* LaAg2Sn2 in I4/mmm, (100) surface, 4.5 Å film: HSE06 (remark: doubtful) density of states within about 0.2 eV of the Fermi level 0.284 states/eV per atom
* Hf3Te2 in #139, isolated sheet, 2 ML: r2SCAN+D3(BJ) density of states within about 0.2 eV of the Fermi level 0.390 states/eV per atom
* Co2P2Zr, (100)-oriented film, film thickness ~7 Å, plane indexed on the ordered lattice, Cu replacing the outermost Co atoms: HSE06 density of states within about 0.2 eV of the Fermi level 0.365 states/eV per atom
* Ag3PdSc4(110) slab in #123, d_slab = 7.1 Å: HSE03 density of states within about 0.2 eV of the Fermi level 0.819 states/eV per atom
* GaMgSc(10-10) slab in #189, d_slab = 12.0 Å: LDA density of states within about 0.2 eV of the Fermi level 0.677 states/eV per atom
* La2NiSn4(110) slab in #38, d_slab = 4.8 Å: r2SCAN density of states within about 0.2 eV of the Fermi level 0.586 states/eV per atom
* TeTi2(110) slab in #139, d_slab = 12.3 Å: HSE06 density of states within about 0.2 eV of the Fermi level 0.551 states/eV per atom
* LaNbOP(100) slab in #129, d_slab = 10.0 Å: HISS density of states within about 0.2 eV of the Fermi level 0.273 states/eV per atom
* Pt3VZn2, (110)-oriented film, ~8 Å thick ({110} of the parent tetragonal lattice): HSE06 density of states within about 0.2 eV of the Fermi level 0.435 states/eV per atom
* Co3Cu in #123: r2SCAN density of states within about 0.2 eV of the Fermi level 0.605 states/eV per atom, mean Fermi velocity 4.309 10⁵ m/s, spin polarisation near the Fermi level -59.08 %, largest spin moment on one atom 1.844 μB
* CCr2Pd2(10-11) slab in #166, d_slab = 9.6 Å: r2SCAN (remark: doubtful) density of states within about 0.2 eV of the Fermi level 0.712 states/eV per atom, spin polarisation near the Fermi level 30.96 %, largest spin moment on one atom 2.747 μB
* NiCu4Al5 in P4/mmm: LDA density of states within about 0.2 eV of the Fermi level 0.223 states/eV per atom
* MoNb5Ti2(100) slab in #139, d_slab = 9.1 Å: r2SCAN+D3(BJ)-ATM density of states within about 0.2 eV of the Fermi level 1.355 states/eV per atom
* GaSc2Zn, (110)-oriented film, thickness: approx. 9 Å: r2SCAN density of states within about 0.2 eV of the Fermi level 0.811 states/eV per atom
* AlSb2Ti5(101) slab in #140, d_slab = 6.9 Å: vdW-DF-cx density of states within about 0.2 eV of the Fermi level 1.316 states/eV per atom
* RuTa5(100) slab in #12, d_slab = 9.7 Å: LDA density of states within about 0.2 eV of the Fermi level 1.052 states/eV per atom